Crystal	Case	Method	Remark	Smallest-magnitude principal value of the ⁷³Ge hyperfine tensor [MHz]	Germanium-73 hyperfine tensor eigenvalue with the middle absolute value [MHz]	Largest-magnitude principal value of the ⁷³Ge hyperfine tensor [MHz]
diamond-cubic germanium	Cr at an interstitial site, at the measured lattice, charge +1, spin 5/2, about Td symmetry, nucleus: Ge with 4 Ge at 2.45 Å, 6.19 Å from the atom with the most spin, mean of 12 alike	HSE06	the isotropic part lacks core polarization	-0.48	-0.48	-0.55